Computed values

BEEF-vdW predicts that LaHfPd₂ (No. 123) has a formation energy of -0.7 eV per atom.